First-principles data

Q: What does DFT (r2SCAN) give for Y<sub>4</sub>Co<sub>19</sub>Ir (space group Cmmm, #65)?
A: The magnetization μ_0M (r2SCAN) is 1.08 T, the self-consistent anisotropy field B<sub>a</sub> at the r2SCAN level is 8.0 T, the upper bound on (BH)_max from self-consistent r2SCAN is 233 kJ/m³ and the dimensionless magnetic hardness calculated self-consistently with r²SCAN is 1.92.

Q: What does DFT (r2SCAN) give for Mn<sub>4</sub>FeGe (space group Cmmm, #65)?
A: The magnetization μ_0M (r2SCAN) is 0.00 T.

Q: What does DFT (r2SCAN) give for BiCrO<sub>3</sub> (space group C2/c, #15)?
A: The magnetization μ_0M (r2SCAN) is 0.00 T.

Task: estimate the DFT (r2SCAN) result for hexagonal FeGe.
Answer: magnetization μ_0M (r2SCAN) 0.00 T

Task: estimate the DFT (r2SCAN) result for Fe<sub>2</sub>IrBe (space group P4/nmm, #129).
Answer: magnetization μ_0M (r2SCAN) 1.42 T

Task: estimate the DFT (r2SCAN) result for Ir<sub>2</sub>CoSb (space group I4/mmm, #139).
Answer: magnetization μ_0M (r2SCAN) 0.43 T, self-consistent anisotropy field B<sub>a</sub> at the r2SCAN level -23.3 T, upper bound on (BH)_max from self-consistent r2SCAN 0 kJ/m³ and dimensionless magnetic hardness calculated self-consistently with r²SCAN 0.00

Q: What does DFT (r2SCAN) give for MnNiAl<sub>2</sub> (space group P4/mmm, #123)?
A: The magnetization μ_0M (r2SCAN) is 0.65 T.

Task: estimate the DFT (r2SCAN) result for FeNi<sub>2</sub> (space group Cmcm, #63).
Answer: magnetization μ_0M (r2SCAN) 1.48 T, self-consistent anisotropy field B<sub>a</sub> at the r2SCAN level 0.4 T, upper bound on (BH)_max from self-consistent r2SCAN 346 kJ/m³ and dimensionless magnetic hardness calculated self-consistently with r²SCAN 0.37